Al$_{23}$V$_{4}$ (space group #194)
functional: DFT-r2SCAN
formation energy per atom: -0.18 eV per atom

Pa$_{3}$CeRb$_{4}$O$_{12}$ (space group #229)
functional: DFT-r2SCAN
real part of the relative permittivity at 633 nm: 3.4
dielectric loss factor ε″ at 633 nm wavelength: 0.27

Sn$_{2}$Ru$_{2}$Y$_{2}$C (space group #12)
functional: DFT-r2SCAN
density of states at the Fermi level: 0.52 per eV per atom

Ti$_{2}$IBr$_{2}$Cl (space group #31)
functional: r2SCAN+U+rVV10
formation energy per atom: -1.44 eV per atom